First-principles data

trigonal Pb5Se4Te (P3m1, No. 156) | r2SCAN | calculated direct band gap 1.014 eV
BeTe (F-43m), +2.4% uniaxial strain along [110] | GLLB-SC | calculated direct band gap 4.636 eV; vs expt.: unstrained BeTe (F-43m): smallest direct gap 4.1 eV (298 K)
Mg2CdZnS4 (Cm) | TASK | calculated direct band gap 3.753 eV
C6H8N2O2 (P21/c), +2.4% biaxial strain in the (001) plane | HLE16 | calculated direct band gap 2.375 eV
tetragonal CdLi2SiTe4 (I-42m, No. 121) | HSE06 | calculated direct band gap 2.131 eV
monoclinic Si6H18F2N2Pd (C2/m, No. 12) | HSE06 (remark: doubtful: the step to a band edge, which was taken from another method's bands, may not hold here) | calculated direct band gap 4.209 eV
triclinic C6H16O14 (P-1, No. 2), at 2 GPa | GW (G₀W₀@HSE06) | calculated direct band gap 8.983 eV
CaO2 (Pa-3) | PBEsol | calculated direct band gap 3.429 eV
tetragonal CsKCa2Sb2 (P4mm, No. 99), on the lattice of CsKCa2Bi2 | HSE06 | calculated direct band gap 2.054 eV | median energy of optical transitions 4.025 eV
triclinic C12H10Cl2HgN2O4 (P-1, No. 2), at 0.5 GPa | HSE06+D3(BJ) | calculated direct band gap 3.330 eV
orthorhombic Ag2InF5 (Cmcm, No. 63) | PBE0 | calculated direct band gap 3.809 eV
C10H6Tl2F4N4 (C2/m), at 1 GPa | DD-r2SCANH | calculated direct band gap 3.999 eV
monoclinic Pb3BeSSe3 (Cm, No. 8) | LDA | calculated direct band gap 1.491 eV
tetragonal Ca3HfTiO7 (I4mm, No. 107) | DD-PBE0 | calculated direct band gap 3.974 eV
monoclinic MgZn3Se4 (C2/m, No. 12) | HSE06 | calculated direct band gap 1.232 eV
orthorhombic Ga3AlNP3 (Pmm2, No. 25) | HSEsol | calculated direct band gap 1.352 eV
rhombohedral In2Al5P5Sb2 (R3m, No. 160) | HSE06 | calculated direct band gap 1.189 eV
tetragonal La2Y2O4I3Br (I4mm, No. 107), on the lattice of La2Bi2O4I3Br | optB88-vdW | calculated direct band gap 3.337 eV
MgIn2ZrN4 (Pmm2) | HISS | calculated direct band gap 2.487 eV
CuAu-ordered CuInS2, -0.5% uniaxial strain along [110] | HSE06 | calculated direct band gap 1.248 eV | median energy of optical transitions 6.465 eV | energy difference ΔE with respect to the unstrained lattice 0.126 meV per atom | applied uniaxial stress (σ > 0 for tension) -0.160 GPa; vs expt.: unstrained CuInS2 (chalcopyrite, I-42d): band gap 1.53 eV (300 K)
orthorhombic Cu2CdSiSe2Te2 (Fmm2, No. 42), -2.25% biaxial strain in the (100) plane | r2SCAN50 | calculated direct band gap 3.502 eV
LiLuF4 (I41/a) | DD-r2SCANH | calculated direct band gap 13.18 eV | median energy of optical transitions 18.96 eV; vs expt.: band gap 10.4 eV (scheelite, single crystal)
monoclinic Ag2CdSiS2Se2 (C2, No. 5) | r2SCANh | calculated direct band gap 1.821 eV | median energy of optical transitions 6.210 eV
Se2S (P21) | r2SCAN+D3(BJ) | calculated direct band gap 1.669 eV